Simulation summary

Task: estimate the r²SCANh result for Mg15CaC8 [#216].
Answer: energy of formation 0.19 eV/atom

Q: What does r²SCAN+U give for V5CuO12 [#12]?
A: The energy of formation is -2.19 eV/atom.

Task: estimate the HSE06 result for NbLaO4 [#14].
Answer: energy of formation -3.24 eV/atom

Task: estimate the r²SCAN result for Al3Au3Sr [#59].
Answer: energy of formation -0.64 eV/atom

Q: What does r²SCAN give for BaTeS3 [#62]?
A: The energy of formation is -1.07 eV/atom.

Task: estimate the r²SCAN result for CuPdTi4 [#65].
Answer: energy of formation -0.28 eV/atom

Q: What does r²SCAN give for Ga2Cu2Mn4N [#123]?
A: The energy of formation is -0.27 eV/atom.

Task: estimate the r²SCAN+rVV10 result for ZnSbO2Cl [#14].
Answer: energy of formation -1.47 eV/atom

Q: What does r²SCAN give for Ga8Ir3Dy3 [#71]?
A: The energy of formation is -0.75 eV/atom.

Task: estimate the r²SCAN result for AuBa [#62].
Answer: energy of formation -0.79 eV/atom

Task: estimate the r²SCAN result for Fe7Mn [#139].
Answer: energy of formation 0.06 eV/atom

Q: What does r²SCAN give for Ni32B [#221] (without spin polarization)?
A: The energy of formation is 0.11 eV/atom.

Q: What does HSE06 give for In18Mo2SeO36 [P-3]?
A: The energy of formation is -1.55 eV/atom.

Task: estimate the r²SCAN result for Cu6TmCa2Ge6 [#69].
Answer: energy of formation -0.45 eV/atom

Task: estimate the r²SCAN+rVV10 result for Zn6Ba5 [#65].
Answer: energy of formation -0.16 eV/atom

Q: What does r²SCAN give for GaRuMg [#107]?
A: The energy of formation is -0.26 eV/atom.

Task: estimate the r²SCAN+rVV10 result for Al3LuC3 [#194].
Answer: energy of formation -0.49 eV/atom

Task: estimate the HSE06 result for PbAg2P2O7 [#2].
Answer: energy of formation -1.67 eV/atom

Task: estimate the HSEsol result for AlBi8Y7Ca8Se32 [#8].
Answer: energy of formation -1.47 eV/atom

Q: What does r²SCAN+rVV10 give for BiIn2Te [#123]?
A: The energy of formation is -0.21 eV/atom.

Task: estimate the HSEsol result for BiAl32Sb15P16 [#82].
Answer: energy of formation -0.44 eV/atom

Q: What does r²SCANh give for Bi3Ge6MoO18 [P3]?
A: The energy of formation is -1.62 eV/atom.

Task: estimate the vdW-DF3-opt2 result for orthorhombic InS [Pnnm].
Answer: energy of formation -0.57 eV/atom
Measurements on it find a formation enthalpy of -138.1 kJ/mol (298.15 K).

Q: What does r²SCAN+rVV10 give for TaSrSe3 [#194]?
A: The energy of formation is -1.37 eV/atom.